{"compound": "LaSc2S4Br", "space_group": "P4/mmm", "system": "[001]–[100] shear strain: +4.5%", "method": "MACE-MPA-0 (machine-learned potential)", "energy relative to the unstrained cell [meV/atom]": 1.407, "shear stress [GPa]": 0.337}
{"compound": "W", "space_group": "Im-3m", "system": "+1% biaxial strain in the (001) plane", "method": "DFT (PBE)", "remark": "doubtful", "energy relative to the unstrained cell [meV/atom]": 5.223}